{"formula": "amorphous Ta36W64", "xc": "r2SCAN", "remark": "a learned potential made the glass; the density missed its lab check", "Young's modulus (Y) [GPa]": 170.988}
{"formula": "V2O5", "sg": "No. 9", "case": "temperature: 300 K", "xc": "r2SCAN", "cubic force at classical thermal amplitudes (% of harmonic)": 15, "% of heat-carrying phonon scattering from 4ph processes": 19, "100 × κ_C/(κ_P + κ_C)": 24}
{"formula": "C2H8AuClN4S2", "sg": "C2/c", "xc": "r2SCAN+rVV10", "main component V_zz of the EFG tensor at Au [×10²¹ V/m²]": -57.1, "EFG asymmetry (Au)": 0.52, "magnitude of the Au quadrupole coupling constant [MHz]": 755, "max. NQR freq. (Au) [MHz]": 394, "main component V_zz of the EFG tensor at C [×10²¹ V/m²]": 3.15, "EFG asymmetry (C)": 0.09}
{"formula": "BaSr6Au3", "sg": "P21/m", "xc": "r2SCAN", "total magnetic moment per atom [Bohr magnetons per atom]": 0.00}
{"formula": "BaLaSi2", "sg": "No. 63", "xc": "r2SCAN", "bare electronic specific heat coefficient γ [mJ/(mol K²)]": 1.84}
{"formula": "Mg2ZnN2", "sg": "No. 139", "case": "O_N center, μ_i fixed by the host's decomposition phases", "xc": "r2SCAN with HSE06 band edges", "remark": "further charges may be stable", "defect formation energy with E_F halfway between the VBM and CBM [eV]": 0.56}
{"formula": "BaCuP", "sg": "No. 194", "xc": "r2SCAN with spin–orbit coupling", "remark": "The undoped crystal's own electrons and holes change the coefficient by 10 μV/K or more up to 10²⁰ per cm³ at 300 K, up to 10²¹ at 600 K and up to 10²¹ at 900 K, and the second set's often at heavier doping and lower temperature too. Those values, of which some even have their sign reversed, hang on the overlap, and on giving electrons and holes the same relaxation time. r2SCAN can close a real gap. HSE06 gives these bands no gap", "900 K thermoelectric power (TEP) without doping [μV/K]": 2}
{"formula": "NaIr3B2", "sg": "No. 191", "xc": "r2SCAN", "magnitude of the Ir quadrupole coupling constant [MHz]": 321, "max. NQR freq. (Ir) [MHz]": 162, "main component V_zz of the EFG tensor at B [×10²¹ V/m²]": 0.16, "magnitude of the B quadrupole coupling constant [MHz]": 0.159, "max. NQR freq. (B) [MHz]": 0.079}